Computed values

With DFT (PBEsol), we obtain for BaGa2H2 (P-3m1) (remark: doubtful) a direction-averaged Drude plasma frequency of 1.546 eV, an intraband plasma energy for polarisation parallel to the basal plane of 1.626 eV, a Drude plasma energy ħω_p along the c axis of 1.371 eV, a mean ρ0 × λ over crystal directions of 121.3 10⁻¹⁶ Ω m², a basal-plane resistivity scaling figure of merit (ρ0λ) of 111.7 10⁻¹⁶ Ω m² and a c-axis resistivity–mean free path product of 146.9 10⁻¹⁶ Ω m².

With DFT (PBEsol), we obtain for FeRhNi2 (R-3m) a direction-averaged Drude plasma frequency of 6.078 eV, an intraband plasma energy for polarisation parallel to the basal plane of 6.617 eV, a Drude plasma energy ħω_p along the c axis of 4.823 eV, a mean ρ0 × λ over crystal directions of 6.686 10⁻¹⁶ Ω m², a basal-plane resistivity scaling figure of merit (ρ0λ) of 5.555 10⁻¹⁶ Ω m² and a c-axis resistivity–mean free path product of 11.28 10⁻¹⁶ Ω m².

Calculations on SnPtSe4 (P-3m1) with PBE+D3(BJ) yield a direction-averaged Drude plasma frequency of 1.611 eV, an intraband plasma energy for polarisation parallel to the basal plane of 1.564 eV, a Drude plasma energy ħω_p along the c axis of 1.701 eV, a mean ρ0 × λ over crystal directions of 85.65 10⁻¹⁶ Ω m², a basal-plane resistivity scaling figure of merit (ρ0λ) of 92.23 10⁻¹⁶ Ω m² and a c-axis resistivity–mean free path product of 74.96 10⁻¹⁶ Ω m².

With DFT (LDA), we obtain for rhombohedral bismuth a direction-averaged Drude plasma frequency of 2.220 eV and an intraband plasma energy for polarisation parallel to the basal plane of 2.440 eV.